Simulation summary

PET-OMat-S+D3(BJ) (machine-learned potential) predicts that RuAsP (Pmn21) (+1% biaxial strain in the (001) plane) has a ΔE vs. the undeformed cell of 3.628 meV per atom and a mean biaxial stress (tension positive) of 3.695 GPa.
DFT (r2SCAN) gives As1 Hg1 I3 Zn2 (Pm) (+2.4% (010) biaxial strain) a ΔE vs. the undeformed cell of 4.166 meV per atom and a mean biaxial stress (tension positive) of 0.756 GPa.
DFT (LDA) predicts that Br1 I1 Pb1 (R-3m) (-2% (0001) biaxial strain) has a ΔE vs. the undeformed cell of 2.921 meV per atom and a mean biaxial stress (tension positive) of -0.673 GPa.
DFT (LDA) gives N4 Si1 Sn1 Zn2 (I-4) (-2% (001) biaxial strain) a ΔE vs. the undeformed cell of 7.050 meV per atom and a mean biaxial stress (tension positive) of -5.083 GPa.
r2SCAN+D3(BJ) predicts that ZnS (P63mc) (+3% biaxial strain in the (0001) plane) has a ΔE vs. the undeformed cell of 17.08 meV per atom and a mean biaxial stress (tension positive) of 4.554 GPa.
PET-MAD-S 1.6 (machine-learned potential) gives monoclinic Cu2SiS3 (Cc) (+3.6% uniaxial strain along [001], other dimensions held) a ΔE vs. the undeformed cell of 9.446 meV per atom and a uniaxial tensile stress (negative in compression) of 4.721 GPa.
PBEsol+D3(BJ) gives 2H-SiC (P6$_3$mc) (+4.5% [11-20]/[1-100] shear strain) a ΔE vs. the undeformed cell of 12.93 meV per atom and a tangential stress of 8.951 GPa.
DFT (r2SCAN) predicts that Br4 In1 K3 (I4/mmm) (+2.4% (001) biaxial strain) has a ΔE vs. the undeformed cell of 5.031 meV per atom and a mean biaxial stress (tension positive) of 0.865 GPa.
DFT (r2SCAN) gives Al3 As3 In2 P2 (R3m) (+0.5% (0001) biaxial strain) a ΔE vs. the undeformed cell of 0.594 meV per atom and a mean biaxial stress (tension positive) of 0.788 GPa.
DFT (PBEsol) gives ordered MgSe$_{0.5}$Te$_{0.5}$ (I-42d) (-1.2% (001) biaxial strain) a ΔE vs. the undeformed cell of 1.000 meV per atom and a mean biaxial stress (tension positive) of -0.459 GPa.
r2SCAN+D4 gives In2 Se4 Zn1 (P-42m) (+2% (001) biaxial strain) a ΔE vs. the undeformed cell of 3.387 meV per atom and a mean biaxial stress (tension positive) of 0.978 GPa.
PBEsol+D3(BJ) gives Ga1 Li2 Te4 Tl1 (I-4) (uniaxial [001] strain of -2%) a ΔE vs. the undeformed cell of 0.672 meV per atom and a uniaxial tensile stress (negative in compression) of -0.341 GPa.